We ran N12 on CsLaSTe (space group R3m) (-3.6% biaxial strain in the (0001) plane) and found that its elastic strain energy is 20.09 meV/atom and its average in-plane normal stress (+ tensile, − compressive) is -2.387 GPa.
We ran PET-OMAD-S (machine-learned potential) on Ti2InN MAX phase (+1.5% equibiaxial strain in (0001)) and found that its elastic strain energy is 4.539 meV/atom and its average in-plane normal stress (+ tensile, − compressive) is 3.388 GPa.
We ran PBEsol on gamma-Ti3O5 (space group C2/c) (+1.5% shear strain between [010] and [100]) and found that its elastic strain energy is 0.564 meV/atom and its shear stress is 1.099 GPa.
When beta-cristobalite silicon(IV) oxide (space group I-42d) (-1.2% equibiaxial strain in (100)) is calculated with PBEsol, the elastic strain energy is 1.589 meV/atom and the average in-plane normal stress (+ tensile, − compressive) is -1.142 GPa.